Calculated properties

As₃Cu₄K [P4/mmm] / optPBE-vdW / formation energy -0.1 eV per atom